DFT results

With r²SCAN, we obtain for sodium bismuth disulfide (R3m) a hole mass (harmonic mean over directions) of 0.912 m_e. With PBEsol, we obtain for half-Heusler NbIrSn (remark: doubtful) a hole mass (harmonic mean over directions) of 0.380 m_e. Calculations on Rb2SO2F4 (I4/mmm) with PBEsol (remark: doubtful) yield a hole mass (harmonic mean over directions) of 8.394 m_e. Calculations on RbNaCdSe2 (I-4m2) with LDA yield a hole mass (harmonic mean over directions) of 0.421 m_e. With LDA, we obtain for K2NiCl4 (P4/mmm) (remark: doubtful) a hole mass (harmonic mean over directions) of 4.420 m_e. With r2SCAN+D3(BJ), we obtain for Cd4Br5Cl3 (Pm) a hole mass (harmonic mean over directions) of 1.586 m_e, a highest zone-centre vibration of the computed cell of 219.0 cm⁻¹ and an energy of mixing from CdBr2 and CdCl2 in the R-3m structure of 3.233 meV/atom. Calculations on LiNa2BiCl6 (R3) with PBEsol (remark: doubtful) yield a hole mass (harmonic mean over directions) of 3.007 m_e. With r²SCAN, we obtain for LiAlS2O8 (C2/m) a hole mass (harmonic mean over directions) of 1.922 m_e. With r2SCAN+D3(BJ)-ATM, we obtain for Na2CdSnSe4 (I-4) a hole mass (harmonic mean over directions) of 0.578 m_e. Calculations on Li2SiF6 (P-31m) with r²SCAN (remark: doubtful) yield a hole mass (harmonic mean over directions) of 6.482 m_e. Calculations on Ba3OS2 (P-3m1) with mBEEF yield a hole mass (harmonic mean over directions) of 0.780 m_e. With PBEsol, we obtain for Hf2P2Se (P-3m1) (remark: doubtful: the gap is so narrow that the bands may be inverted) a hole mass (harmonic mean over directions) of 0.603 m_e. With LDA, we obtain for Cs5F4Cl (C2/m) (remark: doubtful) a hole mass (harmonic mean over directions) of 5.069 m_e. Calculations on AlGaSeS (Pm) with r2SCAN+D3(BJ) yield a hole mass (harmonic mean over directions) of 0.477 m_e, a highest zone-centre vibration of the computed cell of 434.8 cm⁻¹ and an energy of mixing from Ga2SeS and Al2SeS in the P2/m structure of -23.47 meV/atom. Calculations on Cd4MgHgSe5Te (Cm) with r²SCAN yield a hole mass (harmonic mean over directions) of 0.282 m_e. With rVV10, we obtain for Ga6Se5S (Cm) (remark: doubtful: it relaxed to a cell whose proportions differ from the given one's by over 8%) a hole mass (harmonic mean over directions) of 0.125 m_e, a shear modulus (Hill average) of 17.30 GPa, a Young's modulus (Hill average) of 43.90 GPa, a highest zone-centre vibration of the computed cell of 298.7 cm⁻¹, an energy of mixing from GaS and GaSe in the R-3m structure of 2.569 meV/atom and a Poisson's ratio (Hill average) of 0.269. With TASK, we obtain for NaAsS2 (C2/c) a hole mass (harmonic mean over directions) of 0.829 m_e. With vdW-DF2, we obtain for Zn6ZrO8 (Fm-3m) a hole mass (harmonic mean over directions) of 1.010 m_e, a shear modulus (Hill average) of 33.58 GPa, a Young's modulus (Hill average) of 91.91 GPa, an elastic constant C11 of 139.2 GPa and an elastic constant C12 of 104.8 GPa. Calculations on Mg2Si2P2SbAs (P1) with rMS-RPBEl yield a hole mass (harmonic mean over directions) of 0.305 m_e and an energy of mixing from MgSiPAs and MgSiPSb in the Cc structure of 9.508 meV/atom. Calculations on PSN (P4/mmm) with r2SCAN+rVV10 (remark: doubtful) yield a hole mass (harmonic mean over directions) of 0.486 m_e. With r²SCAN, we obtain for Zn2SnSiSb3P (P1) a hole mass (harmonic mean over directions) of 0.132 m_e, a highest zone-centre vibration of the computed cell of 408.9 cm⁻¹ and an energy of mixing from Zn2SnSiP4 and Zn2SnSiSb4 in the I-4 structure of 27.21 meV/atom. With mBEEF, we obtain for Ba4Mg2Sb3As (Cm) a hole mass (harmonic mean over directions) of 0.445 m_e. With HLE16, we obtain for InGa2B2As5 (Imm2) a hole mass (harmonic mean over directions) of 0.129 m_e. Calculations on CaSnPb3S5 (Imm2) with r2SCAN+rVV10 yield a hole mass (harmonic mean over directions) of 0.233 m_e. With rVV10, we obtain for LaHBrI (R3m) a hole mass (harmonic mean over directions) of 1.394 m_e, a shear modulus (Hill average) of 15.33 GPa, a Young's modulus (Hill average) of 38.60 GPa, an elastic constant C11 of 74.22 GPa and an elastic constant C12 of 18.99 GPa. With SOGGA, we obtain for Cd2GeSiAs4 (I-4) (remark: doubtful: the gap is so narrow that the bands may be inverted) a hole mass (harmonic mean over directions) of 0.053 m_e. Calculations on PbGeSiN4 (Imma) with r²SCAN yield a hole mass (harmonic mean over directions) of 0.589 m_e. With r2SCAN+rVV10, we obtain for TlCdFCl2 (P21/m) (remark: doubtful) a hole mass (harmonic mean over directions) of 1.718 m_e. Calculations on Cs2NaTaTe3Se (Cm) with PBEsol yield a hole mass (harmonic mean over directions) of 0.720 m_e, a shear modulus (Hill average) of 5.34 GPa, a Young's modulus (Hill average) of 14.12 GPa, a highest zone-centre vibration of the computed cell of 273.4 cm⁻¹, an energy of mixing from Cs2NaTaSe4 and Cs2NaTaTe4 in the I-42m structure of -1.171 meV/atom and a Poisson's ratio (Hill average) of 0.323. With r²SCAN, we obtain for B6As5N (P31m) a hole mass (harmonic mean over directions) of 0.326 m_e, a highest zone-centre vibration of the computed cell of 803.7 cm⁻¹ and an energy of mixing from BN and BAs in the P63mc structure of 226.1 meV/atom. Calculations on B3PAsSb (Imm2) with vdW-DF yield a hole mass (harmonic mean over directions) of 0.243 m_e, a shear modulus (Hill average) of 108.3 GPa, a Young's modulus (Hill average) of 245.8 GPa, a Poisson's ratio (Hill average) of 0.135 and a Vickers hardness (empirical estimate) of 16.35 GPa. Calculations on Al5Sb3As2 (Cm) with r²SCAN yield a hole mass (harmonic mean over directions) of 0.234 m_e.